* S diffusion in the Σ9 symmetric tilt grain boundary of fcc Cu with (221) boundary plane and [1-10] tilt axis: RPBE (remark: the same calculation in r2SCAN missed its lab check) migration barrier of the pair of substitutional S and a vacancy on Cu sites (along [1-10]) 0.26 eV, migration barrier of the pair of substitutional S and a vacancy on Cu sites (along [11-4]) 0.56 eV, migration barrier of the S interstitial or interstitialcy (along [1-10]) 0.41 eV, migration barrier of the S interstitial or interstitialcy (along [11-4]) 0.90 eV